First-principles data

Compound	Symmetry	Method	Result
orthorhombic MnFeAs	#62	r2SCAN	energy of formation -0.22 eV per atom
orthorhombic Eu3Mn2AmO8	#38	HSE06	theoretical band gap 0.00 eV
triclinic Ti7Se12	#2	r2SCAN	net moment 0.00 μB per atom
hexagonal Zr6InSb2	#189	r2SCAN	interband ε2 (3 eV) 14; interband ε2 (5 eV) 7.2